DFT results

LaLuAl2O6 (#121), +2.4% biaxial strain in (100), no Poisson relaxation | PBEsol (remark: doubtful) | energy relative to the unstrained structure: 18.09 meV per atom
Ti3MoN2 (Imm2), -2% biaxial strain in the (100) plane | r²SCAN | energy relative to the unstrained structure: 6.746 meV per atom | half-trace of the in-plane stress tensor (compression negative): -4.317 GPa